DFT results

| compound | system | theory | remark | result |
|---|---|---|---|---|
| AlCl3 at the mono-H-terminated Ge(110) surface, one H per topmost Ge | coverage 0.74 per nm², intact | r2SCAN+rVV10 | not checked against measurements | adsorption energy with respect to 1/2 Al2Cl6(g) -0.04 eV |
| one H2O molecule on free-standing monolayer 1H-MoS2 with two S vacancies, one in each face and as close as they can be | - | RPBE-D3(0) on r2SCAN+rVV10 geometries | r2SCAN+rVV10 missed its lab check on the few such cases measured; the molecule can also react with the sheet | adsorption energy E_ads in the physisorbed state (negative when bound) -0.172 eV |
| AlMe2Cl adsorbed on amorphous InGaZnO4 with 6.9 OH per nm² | coverage 0.86 per nm², intact | RPBE-D3//r2SCAN+rVV10 | not checked against measurements; one small patch, and a learned potential made the glass; the surface is metastable, as it has a lower form; a bond of the surface opens | E_ads (vs. ½ [AlMe2Cl]2) -1.28 eV |
| surface-bound Cl atom on a slab of RhAl(110) with Al and Rh in the top layer | 1.3 Cl atoms/nm², most stable site | RPBE on rescaled rev-vdW-DF2 geometries | the same calculation in rev-vdW-DF2 missed its lab check on pure metals | adsorption energy (Cl taken from gaseous HCl minus ½ H2, negative if exothermic) -0.79 eV |
| Si(ads) on the Ru (10-10) facet | 1.4 Si atoms/nm², most stable site | RPBE on rescaled rev-vdW-DF2 geometries | the same calculation in rev-vdW-DF2 missed its lab check on pure metals | adsorption energy (Si taken from solid Si, negative if exothermic) -1.40 eV |
| AlMe3 adsorbed on α-cristobalite SiO2(101) with 2.4 OSiMe3 and 2.4 OH per nm² | coverage 0.61 per nm², intact | RPBE-D3//r2SCAN+rVV10 | not checked against measurements; distant slab atoms move, so it may depend on the cell's size; one of several forms of this termination | E_ad with ½ E(Al2Me6) as the gas-phase reference -0.25 eV |
| AlMe3 adsorbed on GaN(10-10), with one F on each top Ga and one H on each top N | coverage 1.01 per nm², intact | r2SCAN+rVV10 | not checked against measurements; at best metastable, as a reacted form is lower in r2SCAN+rVV10 | E_ad with ½ E(Al2Me6) as the gas-phase reference -0.58 eV |
| (CH3)2AlCl adsorbed on the Si(111) surface with each topmost Si bonded to a single Cl | coverage 0.87 per nm², intact | rev-vdW-DF2//r2SCAN+rVV10 | not checked against measurements | E_ads (vs. ½ [AlMe2Cl]2) 0.29 eV |
| AlCl3 adsorbed on amorphous Si3N4 with 4.3 NH2 and 4.3 NH per nm² | coverage 0.86 per nm², intact | RPBE-D3//r2SCAN+rVV10 | not checked against measurements; one small patch, and a learned potential made the glass; the surface is metastable, as it has a lower form | adsorption energy with respect to 1/2 Al2Cl6(g) -1.77 eV |
| atomic P on the ferromagnetic Co(0001) surface | 2.1 P atoms/nm², most stable site | r2SCAN+rVV10 on rescaled rev-vdW-DF2 geometries | the same calculation in rev-vdW-DF2 missed its lab check on pure metals | P chemisorption energy (gas ref. PH3 − 3/2 H2, exothermic negative) -1.18 eV |
| clean GaP(001)-2×4 with mixed dimers | reaction GaCl(g) → GaCl* (adsorption of a growth species), 2.36 nm² cell | RPBE//r2SCAN+rVV10 | not checked against measurements; a bond of the slab itself opens | adsorption energy (negative if bound) -0.52 eV |
| AlMe2Cl adsorbed on hydroxylated tetragonal SrTiO3(001), SrO-ended, with 3.3 OH that bridge two Sr and 3.3 lattice OH per nm² | coverage 0.83 per nm², intact | HSE06-D3//r2SCAN+rVV10 | not checked against measurements; partly dissociated, with a bond stretched by over 18%; the real surface's reconstruction is left out; the surface is metastable, as it has a lower form | E_ads (vs. ½ [AlMe2Cl]2) -2.62 eV |
| atomic C on the Al-terminated θ-CuAl2(001) surface | 1.4 C atoms/nm², most stable site | rev-vdW-DF2 | this method missed its lab check on pure metals | energy of adsorption per C atom from CH4 gas, releasing 2 H2 to the gas phase (negative for an exothermic reaction) 2.09 eV |
| clean AlN(000-1) with a 2×2 Al-adatom reconstruction | reaction GaCl(g) → GaCl* (adsorption of a growth species), 1.00 nm² cell | ωB97M-V//r2SCAN+rVV10 | not checked against measurements; a bond of the slab itself opens | adsorption energy E_ads (negative if bound) -1.40 eV |
| one O2 molecule on free-standing monolayer h-BN with a six-atom hole (one ring) whose 6 rim atoms each carry one H | - | rev-vdW-DF2 on r2SCAN+rVV10 geometries | r2SCAN+rVV10 missed its lab check on the few such cases measured; the molecule can also react with the sheet | adsorption energy E_ads in the physisorbed state (negative when bound) -0.102 eV |
| AlMe2Cl adsorbed on fluorinated monoclinic HfO2(001), with 7.6 bridging F per nm² | coverage 0.95 per nm², intact | rev-vdW-DF2//r2SCAN+rVV10 | not checked against measurements; one of several forms of this termination; the surface is metastable, as it has a lower form | E_ads (vs. ½ [AlMe2Cl]2) -1.18 eV |